Simulation summary

Within PET-OMat-S (machine-learned potential), Ir3ZnGa2 (P4/mmm, tetragonal) is found to have a bulk modulus B of 209 GPa.